Calculated properties

With r²SCAN+rVV10, we obtain for tetragonal InSnSe [I4/mmm, #139] a main component Vzz of the EFG tensor at In of -10.6 ×10²¹ V/m², a (Vxx − Vyy)/Vzz at the In site of 0.00, a modulus of the indium nuclear quadrupole coupling e²Qq/h of 198 MHz, a frequency of the uppermost In NQR line of 33.1 MHz, a main component Vzz of the EFG tensor at Se of 6.23 ×10²¹ V/m² and a (Vxx − Vyy)/Vzz at the Se site of 0.00.

With r²SCAN+rVV10, we obtain for hexagonal InTa3Se6 [P63/mcm, #193] a main component Vzz of the EFG tensor at In of -3.69 ×10²¹ V/m², a (Vxx − Vyy)/Vzz at the In site of 0.00, a modulus of the indium nuclear quadrupole coupling e²Qq/h of 68.9 MHz, a frequency of the uppermost In NQR line of 11.5 MHz, a main component Vzz of the EFG tensor at Se of -3.41 ×10²¹ V/m² and a (Vxx − Vyy)/Vzz at the Se site of 0.93.